Calculated properties

monoclinic HfO2, Sn_Hf-W_Hf associate, charge +2, atom: W with 7 O at 1.87 to 2.23 Å, part of the defect by r²SCAN ΔSCF (remark: such values missed their lab check, which had only other elements) -> W 4f BE shift referenced to the tungsten-on-hafnium defect with charge +2 -0.12 eV, initial-state component of the W 4f XPS chemical shift, referenced to tungsten substituting for hafnium in the +2 charge state -0.14 eV, core-hole screening contribution to the W 4f binding-energy shift with respect to substitutional W_Hf with charge +2 0.02 eV